DFT results

orthorhombic MgZnTe2 (space group Pmc21) | r²SCAN and r²SCAN+rVV10 | highest linear electro-optical (Pockels) coefficient 2.72 pm/V | maximum n³r 42.4 pm/V | maximum electro-optic figure of merit n³r/ε (ε along the field) 4.79 pm/V
LiBaB3S6 (space group Cc) | r2SCAN meta-GGA | highest linear electro-optical (Pockels) coefficient 2.04 pm/V | maximum n³r 18.2 pm/V | maximum electro-optic figure of merit n³r/ε (ε along the field) 2.68 pm/V
orthorhombic Ba(ClO3)2 (space group Fdd2) | r2SCAN meta-GGA | highest linear electro-optical (Pockels) coefficient 2.44 pm/V | maximum n³r 9.15 pm/V | maximum electro-optic figure of merit n³r/ε (ε along the field) 1.63 pm/V
GeSiON2 (space group Cm) | r2SCAN meta-GGA | highest linear electro-optical (Pockels) coefficient 1.40 pm/V | maximum n³r 9.33 pm/V | maximum electro-optic figure of merit n³r/ε (ε along the field) 1.35 pm/V
tetragonal Li2CaSiO4 (space group I-42m) | r2SCAN meta-GGA | highest linear electro-optical (Pockels) coefficient 0.68 pm/V | maximum n³r 3.29 pm/V | maximum electro-optic figure of merit n³r/ε (ε along the field) 0.28 pm/V
Li2In2GeS6 (space group Cc) | r2SCAN meta-GGA | highest linear electro-optical (Pockels) coefficient 2.03 pm/V | maximum n³r 21.3 pm/V | maximum electro-optic figure of merit n³r/ε (ε along the field) 2.08 pm/V
Zn2VIO7 (space group Pc) | r2SCAN meta-GGA | highest linear electro-optical (Pockels) coefficient 5.71 pm/V | maximum n³r 47.4 pm/V | maximum electro-optic figure of merit n³r/ε (ε along the field) 3.21 pm/V
triclinic Ag2CuPO4 (space group P1) | r2SCAN meta-GGA | highest linear electro-optical (Pockels) coefficient 10.9 pm/V | maximum n³r 126 pm/V | maximum electro-optic figure of merit n³r/ε (ε along the field) 12.7 pm/V
monoclinic In3AsS3 (space group Cm) | r²SCAN and r²SCAN+rVV10 | highest linear electro-optical (Pockels) coefficient 7.06 pm/V | maximum n³r 123 pm/V | maximum electro-optic figure of merit n³r/ε (ε along the field) 7.00 pm/V
rhombohedral AlNb3(PO4)6 (space group R3) | r2SCAN meta-GGA | highest linear electro-optical (Pockels) coefficient 2.06 pm/V | maximum n³r 11.4 pm/V | maximum electro-optic figure of merit n³r/ε (ε along the field) 1.11 pm/V
cubic ScRhTe (space group F-43m) | r2SCAN meta-GGA | highest linear electro-optical (Pockels) coefficient 6.34 pm/V | maximum n³r 371 pm/V | maximum electro-optic figure of merit n³r/ε (ε along the field) 18.3 pm/V | refractive index 3.883
tetragonal Ag2Cu2TiS4 (space group I-42m) | r2SCAN meta-GGA | highest linear electro-optical (Pockels) coefficient 2.30 pm/V | maximum n³r 46.9 pm/V | maximum electro-optic figure of merit n³r/ε (ε along the field) 5.85 pm/V